HSE06 run on Si2N2O [Cmc21], Co on Si's site, charge -1, spin 2, about C1 symmetry, nucleus: N with 2 Si at 1.68 Å and 1 Co at 1.88 Å, 1.88 Å from the atom with the most spin, mean of 2 alike finished: local p-channel spin population (PAW-sphere projection) = 0.114 electrons
r2SCAN+rVV10 run on Y,W co-doped antipolar orthorhombic Pbca Hf0.5Zr0.5O2 with 12.5% Y and 6.25% W on the cation sites, relaxed lattice parameters and positions (zero stress), one Hf13Zr13Y4W2O64 SQS, no configurational averaging finished: mean Bader net atomic charge on yttrium = 2.25 e, mean Bader net atomic charge on hafnium = 2.73 e, mean Bader net atomic charge on zirconium = 2.69 e, mean Bader net atomic charge on tungsten = 3.13 e, mean Bader net atomic charge on oxygen = -1.34 e
RPBE ΔSCF on r2SCAN+rVV10 geometries run on bare Ta(110) surface, surface Ta atom (bonded to 10 Ta, and to B of the adsorbate; level with the adsorbate-free surface's top heavy atom) beside the adsorbed product of the step BCl3 → BCl2* + Cl*, coverage = 0.81/nm2 (remark: its lab check passed, but had no case like this; the product may have lower forms) finished: Ta 4f7/2 BE (vs. E_F, one-point calibration to experiment) = 21.93 eV, Ta 4f7/2 BE shift from the substrate signal = 0.36 eV
ωB97M-V/SMD//B3LYP-D4 run on fifth transition state in the aqueous cleavage of the Si-Si bond of SiF2-Si on an edge of a ten-atom cage cut from silicon and capped with H, as on a (100) face (a cluster model of silicon) by NH2O⁻, 3 further explicit waters, etchant at 1 mol/L, associative path; at this point: H transfer finished: IAO net charge q(Si) of the central atom = 1.63 e, IAO atomic charge on the departing Si atom = -0.17 e
harmonic transition-state theory on r2SCAN+rVV10//rev-vdW-DF2 run on reaction Al(CH3)2Cl* → Al(CH3)Cl* + CH3* on Al-terminated γ-TiAl(110) precovered with 6.6 I per nm², surface cell area 1.37 nm² (remark: the same calculation in rev-vdW-DF2 missed its lab check on clean surfaces' barriers; the surface itself rearranges; the layer rearranges into a higher form than its reference, and a lower one may exist; an adsorbed state may be short-lived; the saddle has no imaginary mode on a rigid slab; may include a further rebuilding of the surface; the slab's lower magnetic state isn't used; may be too fast, as any rise to the separated fragments isn't counted) finished: lg(k_fwd/s⁻¹) at 200 °C = -7.6, lg(k_fwd/s⁻¹) at 300 °C = -4.5, lg(k_fwd/s⁻¹) at 400 °C = -2.2
rev-vdW-DF2 run on H_Rh in RhSi(011) (structure type MnP, Si termination, depth 3.3 Å), b < a < c setting, H off-centre in the vacancy, vacancy formation included (remark: this method missed its lab check on pure metals) finished: substitutional formation energy of H on the Rh site relative to ½ H2(g) and bulk Rh = 2.72 eV
binary-encounter-Bethe (BEB) theory on G0W0 levels//ωB97X-D3(BJ) run on gaseous AlF3(NCMe), name: (acetonitrile)trifluoroaluminium (remark: not checked against measurements) finished: total electron-impact ionization cross section at 15 eV = 0.184 Å², total electron-impact ionization cross section at 20 eV = 2.12 Å², total electron-impact ionization cross section at 30 eV = 5.87 Å², total electron-impact ionization cross section at 50 eV = 9.71 Å², total electron-impact ionization cross section at 70 eV = 11.1 Å², total electron-impact ionization cross section at 100 eV = 11.5 Å²
r2SCAN on HSE06 geometries run on zinc-blende gallium arsenide, oxygen–arsenic complex (OAs–AsGa), charge 0, spin 1/2, about C3v symmetry, nucleus: Ga with 4 As at 2.45 to 2.46 Å, 11.96 Å from the atom with the most spin, mean of 3 alike (remark: this charge is never the stable one; the cell is far too small for this state) finished: site spin magnetisation (Voronoi-cell integration) = 0.006 electrons